Simulation summary

- amorphous InGaZnO4 of low density (5.53 g/cm³), O atom (bonded to 2 In, 1 Ga and 1 Zn; 2.99 Å from the defect) at an O vacancy holding one H (charge -1; as H on metal; the missing O was bonded to 1 In, 1 Ga and 1 Zn; nearest metals Ga at 1.8 Å, Zn at 1.9 Å, In at 2.6 Å, Ga at 2.8 Å and Ga at 3.4 Å): r²SCAN (remark: such values missed their lab check; a learned potential made the glass; metals trap two of the electrons, and in HSE06 such forms are almost never as stable as charge +1) ¹⁷O QCC (C_Q) -2.10 MHz, EFG tensor asymmetry 0.28